r²SCAN+D3(BJ)-ATM run on Hf₂ZrGe₃N₈ in P1 (remark: doubtful) finished: directional harmonic mean hole mass ⟨1/m_h*⟩⁻¹ = 2.619 m0
TPSS run on M'-YTaO₄, +1% equibiaxial strain in (100) finished: directional harmonic mean hole mass ⟨1/m_h*⟩⁻¹ = 1.905 m0
GFN1-xTB (tight binding) run on NaAg₃Cl₄ in P4̄3m finished: directional harmonic mean hole mass ⟨1/m_h*⟩⁻¹ = 2.119 m0, Voigt–Reuss–Hill shear modulus = 2.95 GPa, Hill-averaged Young's modulus = 8.58 GPa, C11 = 32.57 GPa, C12 = 29.29 GPa
PBE+U run on Ba₂ZrTiO₆ in P4/mmm, at a pressure of 16 GPa (remark: doubtful) finished: directional harmonic mean hole mass ⟨1/m_h*⟩⁻¹ = 1.185 m0